Simulation summary

Formula	System	Functional	Distance from the O solute to the nearest Mo atom [Å]	Bader charge of solute O [e]	Voronoi cell volume of the O solute [Å3]
oxygen at the Σ5 (310)[001] symmetric tilt grain boundary in bcc molybdenum	most favorable segregation site, 1 solute per 0.78 nm²	DFT (r2SCAN)	2.11	-1.26	11.0